Computed values

DFT (r2SCAN) gives a Ga atom (bonded to 4 O at 1.83 to 1.93 Å) in amorphous In-Ga oxide (In:Ga = 3:1) (defect-free, quenched sample 6) (remark: such values missed their lab check; a learned potential made the glass) a ⁷¹Ga quadrupole coupling constant (C_Q) of -11.8 MHz and a quadrupolar asymmetry of 0.54.

hybrid DFT (HSE06) gives a near-interface Ga dangling bond with three As back-bonds at Al<sub>2</sub>O<sub>3</sub>/In<sub>0.5</sub>Ga<sub>0.5</sub>As(110) (0.8 Å into the In0.5Ga0.5As from interface 2, the lower (110) face of In0.5Ga0.5As against Al2O3, total charge 0, reaction: Ga-H → H in one of that atom's back bonds) (remark: one path at one site in one model; the bonds that change differ from those named; not checked against measurements) a forward barrier height of 1.54 eV, a reverse barrier of 0.49 eV and an E<sub>FS</sub> − E<sub>IS</sub> of 1.04 eV.

TASK on r²SCAN geometries gives Si-doped GaP (F-43m, 3.9×10²⁰ cm⁻³, 1.56% of Ga sites substituted) (regularly spaced neutral dopants, constrained to the pristine r2SCAN cell, no SO coupling) (remark: not checked against measurements; the sampled k-points may miss some valleys) a penetration of the Fermi level into the conduction band of 0.136 eV.

hybrid DFT (HSE06) predicts that Cu<sub>i</sub> in sapphire (Al<sub>2</sub>O<sub>3</sub>) (q = +2, 1 unpaired spin) has a d_Cu–Al (2 nearest Al) of 2.25 angstrom and a longitudinal force constant Φ<sub>L</sub>(Cu–Al) for the 2 Al atoms nearest to Cu of 9.7 eV/Å².

DFT (r2SCAN) predicts that Mo replacing Ti at the (113) twin boundary in C54-phase TiSi<sub>2</sub> (substituted atom: Ti, distance to boundary plane: 3.5 Å, area per solute: 0.72 nm², axis convention: a < b < c) (remark: not checked against measurements) has a bulk-to-segregation-site energy difference for the solute, substitutional in bulk TiSi<sub>2</sub> as reference (negative = exothermic segregation) of 0.12 eV.

PBE0-D3(BJ)/SMD//B3LYP-D4 predicts that the attack of H<sub>3</sub>PO<sub>4</sub> on Si(OH)<sub>3</sub>-OHf(OH)<sub>3</sub> (a cluster representing hafnium silicate) that breaks the Si–O bond in water (3 extra explicit H2O, [etchant] = 1 M, associative pathway) (remark: this method missed its lab check; includes the metal's uptake of water; the metal may hold too few waters; forms with a further bridge, which can be much lower, were left out) has a G<sub>rel</sub> of the reactant complex (RC) at 25 °C, with the infinitely separated reactants set to zero of -66.0 kJ/mol, an activation free energy ΔG‡ from the isolated reactants to TS1 at 25 °C (H transfer with formation of the Si-O bond) of -3.3 kJ/mol, a ΔG of the first intermediate (adduct) vs. separated reactants at 25 °C of -5.0 kJ/mol, a relative Gibbs energy of TS2 (hydrogen transfer, 25 °C, separated reactants as zero) of 3.2 kJ/mol, a relative free energy at 25 °C of the adduct formed as the second intermediate, with the sum of the isolated reactants set to zero of 1.7 kJ/mol and a Gibbs free energy of the third intermediate (adduct) relative to the separated reactants at 25 °C of -1.0 kJ/mol.

r²SCAN-D4/SMD//B3LYP-D4 gives SiGe oxide etching by HF<sub>2</sub>⁻(aq) (cluster Ge(OH)<sub>3</sub>-OSiH<sub>3</sub>, Ge-O bond broken) (6 extra explicit H2O, [etchant] = 1 M, associative pathway) (remark: this method missed its lab check) a Gibbs free energy barrier at 25 °C (largest rise from the reactants or any preceding minimum) of 33.9 kJ/mol and a log10 of the per-bond transition state theory rate in s⁻¹ at 25 °C in 1 M etchant of 6.9.

HSE06 (partly with r²SCAN force constants) + T-matrix and Boltzmann transport gives Mn<sub>i</sub> in 3C-SiC (N<sub>defect</sub> = 1e20 cm^-3, charge state +1, free-carrier scattering omitted) (remark: the same calculation in r2SCAN missed its lab check on dopants that give free carriers; the defect's scattering is probably a little low; may not be converged in the phonon mesh) a lattice thermal conductivity κ<sub>L</sub> at 300 K with the defect modeled as a massless force-constant perturbation of 361 W/m·K.

DD-PBE0 on HSE06 geometries gives Ta on Hf's site next to interstitial H in monoclinic HfO2 [P21/c] (charge -1, spin 1/2, about C1 symmetry, nucleus: Hf with 7 O at 2.07 to 2.25 Å, 3.49 Å from the atom with the most spin) a local spin population from Voronoi analysis of 0.007 electrons.

hybrid DFT (HSE06) gives the (Sc<sub>Hf</sub> + Si<sub>Hf</sub>) complex in ZrHfO<sub>4</sub> [Pc] (polar orthorhombic phase, Hf and Zr in alternate (001) planes, charge 0, spin 1/2, about C1 symmetry, nucleus: Zr with 7 O at 2.04 to 2.34 Å, 3.53 Å from the atom with the most spin) (remark: a lower, rearranged state exists; the isotropic part is numerically unsure by about 3 MHz; the isotropic part lacks core polarization) a ⁹¹Zr hyperfine interaction tensor eigenvalue closest to zero of 2.94 MHz, a ⁹¹Zr hyperfine interaction tensor eigenvalue of second-largest magnitude of 3.32 MHz and an A(⁹¹Zr) principal value (largest in magnitude) of 3.66 MHz.

optB88-vdW//rev-vdW-DF2 gives bond cleavage in MoCl<sub>5</sub>* forming MoCl<sub>4</sub>* + Cl* on Si-terminated tetragonal MoSi<sub>2</sub>(112) after preadsorption of 4.8 Cl atoms nm⁻² (lateral cell area: 1.24 nm²) (remark: the same calculation in rev-vdW-DF2 missed its lab check on clean surfaces' barriers; the surface itself rearranges; the layer rearranges into a higher form than its reference, and a lower one may exist; it may split as it lands) an energy barrier for the surface reaction from the adsorbed initial state of 0.52 eV.

r²SCAN+rVV10 predicts that a perovskite cell of 8 CaTiO<sub>3</sub> units with co-substitution of 1 Ca by La and 1 Ti by Sc (one quasirandom arrangement, vanishing stress tensor, sp. gr. P1, pseudocubic directions labeled so that a ≤ b ≤ c) (remark: this method missed its lab check; the perovskite cell's tilts and polarity may come from its cation order; functionals disagree on how polar it is; the cell is polar, so this may be a frozen ferroelectric's response) has a frequency of the a-polarised soft phonon of 32 cm^-1, a soft-mode wavenumber along b of 81 cm^-1, a c-axis soft-mode frequency of 104 cm^-1, a soft-mode share of the a-axis lattice permittivity of 0.84, a soft-mode fraction of the ionic dielectric constant along b of 0.36 and a soft-mode share of the c-axis lattice permittivity of 0.13.

DFT (r2SCAN) gives (Zn, Si)-codoped w-AlN with Zn on 16.7% and Si on 16.7% of cation sites ((0001) layer, +2% biaxial strain, one quasi-random Al<sub>32</sub>Zn<sub>8</sub>Si<sub>8</sub>N<sub>48</sub> structure, lowest polarization-inversion path found with no constraint on the path, 48 formula units) (remark: not checked against measurements) an energy barrier for polarization reversal of 86.0 meV per formula unit.

HSE06 (relaxed in HSE06) + transition-state theory with r²SCAN prefactors predicts that H interstitial in amorphous In-Sn-O (In:Sn = 5:1) (N = 155 atoms, sample 5) (remark: a learned potential made the glass; the activation energy is too high, to judge by measurements on In-Ga-Zn oxides) has an E<sub>a</sub> of defect diffusion in charge state +1, 100–400 °C of 1.17 eV and a log D<sub>0</sub> (base 10, D<sub>0</sub> in cm²/s) from the Arrhenius relation D = D<sub>0</sub> exp(-E<sub>a</sub>/kT), q = +1, 100 to 400 °C of -2.4.

r²SCAN+rVV10 gives wz-ZnO with a cation-site Be concentration of 8.33% (biaxially strained (+1%) (0001) film, single Zn<sub>44</sub>Be<sub>4</sub>O<sub>48</sub> SQS, coherent polarization reversal through the layered hexagonal phase) (remark: not checked against measurements) an energy barrier for polarization reversal of 202.1 meV per formula unit, an end-point energy difference of the switching path (final minus initial) at fixed dopant arrangement of 0.0 meV per formula unit and a half the switched polarization along c of 83.6 μC/cm².

r²SCAN ΔSCF on r²SCAN+rVV10 geometries gives a Hf atom (in C9H24HfN3; bonded to 3 N, and to 2 O of the surface) of the adsorbed product of the step O-H* + Hf(NEtMe)4 → O-Hf(NEtMe)3* + HNEtMe on hydroxylated h-La<sub>2</sub>O<sub>3</sub>(0001) with 10.0 OH nm⁻² (areal coverage of 0.83 per square nanometer) (remark: its lab check passed, but had no case like this; one of several forms of this termination; the surface is metastable, as it has a lower form; its calibration, in a metal, may not carry over; the product may have lower forms; a little less sure, as it converged slowly; less sure for a transition metal in a compound) an E<sub>B</sub>(Hf 4f7/2) (adsorbate-free surface E<sub>vac</sub> = 0, calibrated to one experimental line) of 18.80 eV.

optB88-vdW//rev-vdW-DF2 predicts that adsorbed SiH<sub>3</sub>SiH<sub>2</sub> on the Si-terminated CoSi<sub>2</sub>(111) slab with a preadsorbed iPr-dad coverage of 0.7 nm⁻² (1.49 nm² cell, iPr-dad: 1,4-diisopropyl-1,4-diazabutadiene) (remark: the same calculation in rev-vdW-DF2 missed its lab check on clean surfaces) has a ΔE<sub>form</sub> (ref. SiH<sub>4</sub>(g) and H<sub>2</sub>(g)) of -1.02 eV.

DFT (r2SCAN) predicts that Mo at the coincidence interface of Ru(0001) with N-terminated WC-type TaN(0001) (substituting on the most open Ru site, one solute atom per 1.01 nm², matched at 16:13 surface cells, rotated by 13.9°, TaN strained by 2.2% and 2.2%) (remark: not checked against measurements; an idealized interface, with no sites tried inside the TaN) has a solute binding energy relative to a substitutional site in bulk Ru, negative if bound of -0.26 eV.

DFT (PBEsol) gives atomic B_ads on the (0001) face of Ru [P6<sub>3</sub>/mmc] (unreconstructed, on the close-packed B step with triangular microfacet, vicinal (01-19), mean terrace 10.5 Å, A and B steps in alternation, one B per 8.1 Å of step edge, step-adsorbed B binding 1 Ru of the step edge, 1 Ru of the terrace and 2 Ru of the step foot) (remark: not checked against measurements) a ΔE vs. lowest-energy terrace site of -0.30 eV.

DFT (r2SCAN) gives the (Sn<sub>C</sub> + H<sub>i</sub>) complex in diamond (C) (charge +1, nearly C3v symmetry, atom: the defect's H, with 1 C as neighbours) an ω<sub>E</sub> (stiffest axis, all other atoms clamped) of 3216 cm^-1, a ν̃_E (intermediate-stiffness axis, all other atoms fixed) of 1351 cm^-1 and a lowest vibrational wavenumber from the single-atom partial Hessian (all other atoms frozen) of 1301 cm^-1.

LAK on r²SCAN geometries gives an O atom (bonded to 2 Ga and 1 Zn; 1.85 Å from the defect) at an O vacancy (charge +2; the missing O was bonded to 2 Ga and 1 Zn; nearest metals Ga at 1.6 Å, Ga at 2.0 Å, Zn at 2.4 Å, Ga at 3.3 Å and Zn at 3.3 Å) in amorphous indium gallium zinc oxide with an atomic ratio of In:Ga:Zn = 1:3:6 (remark: such values missed their lab check; a learned potential made the glass; includes a lasting rearrangement of the glass) a C_Q(¹⁷O) of -4.28 MHz.

DFT (r2SCAN) gives Al<sub>3</sub>Ta [I4/mmm] (D0_22, uniaxial-stress compression along [110], lateral stresses relaxed to zero) (remark: past the first instability in r2SCAN) a lateral strain normal to both the load axis and [001] at 14% axial compression of 1.2 %, a lateral strain normal to both the load axis and [001] at 16% axial compression of 1.5 %, a lateral strain normal to both the load axis and [001] at 18% axial compression of 1.6 %, a lateral strain normal to both the load axis and [001] at 20% axial compression of 1.9 %, a lateral strain normal to both the load axis and [001] at 22% axial compression of 2.0 % and a lateral strain normal to both the load axis and [001] at 24% axial compression of 2.2 %.

hybrid DFT (HSE06) predicts that F-doped amorphous Ga-Zn-O (one F_O, Ga:Zn = 5:1) (mean over 9 sites with 2 Ga around the defect's anion, Fermi level at the conduction band minimum, against ½F2 and ½O2) (remark: a learned potential made the glass; not checked against measurements) has an energy of formation for charge state +1 of 0.18 eV and an energy of formation for charge state -1 of 0.30 eV.

RPBE//rev-vdW-DF2 gives Ti(CH3)2Cp2 adsorbed on Si/Ti-terminated Ti5Si3(0001) (remark: the same calculation in rev-vdW-DF2 missed its lab check; the program warned about an electronic state) an adsorption energy ΔE<sub>ads</sub> (exothermic negative) of -0.14 eV and a formation energy (reference species: Ti(s), CH<sub>4</sub>(g), H<sub>2</sub>(g)) of 13.18 eV.

ωB97M-V/SMD//B3LYP-D4 with no outer waters gives the [TiO(C<sub>6</sub>H<sub>5</sub>O)(OH)<sub>3</sub>]²⁻ dianion in the aqueous phase (distorted square pyramidal, singlet, ligand bound by 1 phenolic O; ligand, in any protonation state: phenolate) a WBO(Ti–O, ligand phenolic) of 0.47, a Wiberg bond index for Ti–O(oxido) of 1.64, a lowest Ti–OH Wiberg bond index of 0.61 and a Ti–OH Wiberg bond order (highest value) of 0.62.

ωB97M-V//r²SCAN+rVV10 predicts that Hf(NEtMe)4 adsorbed on bare Si0.5Ge0.5(100), with buckled dimers (p(2×2)) (0.41 intact molecules per nm²) (remark: the same calculation in r2SCAN+rVV10 missed its lab check; one random arrangement of the alloy) has an adsorbate binding energy E<sub>b</sub> (more negative = stronger binding) of -4.32 eV.

LAK on r²SCAN geometries gives a Zn atom (bonded to 4 O; to 5 O without the defect; 3.11 Å from the defect) at interstitial H (charge -1; as a hydroxyl; nearest metals Ga at 2.3 Å, Zn at 2.4 Å, In at 2.9 Å, Zn at 3.1 Å and In at 3.3 Å) in amorphous indium gallium zinc oxide with an atomic ratio of In:Ga:Zn = 2:1:2 (remark: such values missed their lab check; a learned potential made the glass; the structure isn't a minimum in HSE06; metals trap two of the electrons, and in HSE06 such forms are almost never as stable as charge +1; includes a lasting rearrangement of the glass) a C_Q (e²qQ/h) of ⁶⁷Zn of 21.5 MHz.

DFT (r2SCAN) predicts that Re<sub>Zr</sub> in TiZrPb<sub>2</sub>O<sub>6</sub> [R3m] (remark: the spin is unsure) has an unpaired-electron count n<sub>unp</sub> at a net charge of -3 of 0.0, an on-site magnetic moment of Re in the +2 charge state, integrated over the PAW sphere of 0.73 Bohr magnetons, an on-site magnetic moment of Re in the +1 charge state, integrated over the PAW sphere of 1.50 Bohr magnetons, an on-site magnetic moment of Re in the 0 charge state, integrated over the PAW sphere of 2.29 Bohr magnetons, an on-site magnetic moment of Re in the -1 charge state, integrated over the PAW sphere of 1.86 Bohr magnetons and an on-site magnetic moment of Re in the -2 charge state, integrated over the PAW sphere of 1.34 Bohr magnetons.

LC-ωPBE-D3(BJ)/SMD//B3LYP-D4 gives the wet-etch step in which H<sub>2</sub>O<sub>2</sub> cleaves the Sc-N bond of Sc(OH)F(H<sub>2</sub>O)-NHSc(OH)<sub>2</sub>(H<sub>2</sub>O), a cluster representing ScN, in water without breaking its own O-O bond (3 additional explicit water molecules, 1 M etchant, pathway in which the metal first binds the incoming group) (remark: this method missed its lab check; the metal has fewer neighbors than in many solids, so may react far more easily than its film; the metal may hold too few waters; ωB97M-V's barriers on metals are below measured ones; forms with a further bridge, which can be much lower, were left out) a Δ‡G at 25 °C (greatest increase from the reactants or any preceding local minimum, counting those off the path) of 52.6 kJ/mol and a log10 of the per-bond transition state theory rate in s⁻¹ at 25 °C in 1 M etchant of 3.6.

DFT (r2SCAN) predicts that a Zn atom (neighbours O at 1.95, 1.97, 2.01 and 2.02 Å; nearest metal Zn at 3.01 Å; 2.14 Å from the defect) at an O vacancy (charge +2; the missing O was bonded to 1 In and 2 Zn; nearest metals Zn at 2.0 Å, Zn at 2.1 Å, In at 2.3 Å, Zn at 3.2 Å and In at 3.6 Å) in a-InZnO (In:Zn = 5:1) (remark: not checked against measurements; a learned potential made the glass; without the cell's charged background, about 0.2 eV higher per unit of positive charge; with the core hole its sign may differ) has an initial-state Zn 1s core-level shift (CLS) from the mean Zn binding energy in the defect-free film of 0.55 eV and a Zn 1s binding energy shift in the initial-state approximation, relative to the same atom without the defect of 0.57 eV.

hybrid DFT (HSE06) gives C_O with added H near the a-HfO<sub>2</sub>/a-InGaZnO<sub>4</sub> interface (z = 0.9 Å into amorphous InGaZnO<sub>4</sub>, with z = 0 at interface 1) (remark: one site in one model; includes a wider rearrangement of the stack; its depth differs with its charge; the passivant doesn't stay bonded at the defect; not checked against measurements) an E<sub>reaction</sub> (passivation, H<sub>2</sub> reservoir) at E<sub>F</sub> = E<sub>midgap</sub> of amorphous InGaZnO<sub>4</sub>, negative for exothermic of -1.58 eV.

r²SCAN ΔSCF gives the (Te<sub>As</sub> + Vac<sub>As</sub>) complex in CuAu-I ordered GaInAs<sub>2</sub> [P-4m2] (In and Ga in alternate (001) planes (the real alloy is mostly random), charge +2, atom: In with 2 As at 2.70 to 2.76 Å, 1 Te at 2.93 Å and 1 In at 3.05 Å, 1.9 Å from the defect) (remark: such values missed their lab check, which had only other elements; one k-point can split like atoms by about 0.3 eV) an In 3d binding energy shift with respect to the pristine bulk of 0.53 eV, an initial-state In 3d binding-energy shift with respect to the pristine crystal of 0.63 eV and a final-state term of the In 3d CLS (referenced to the defect-free bulk) of -0.10 eV.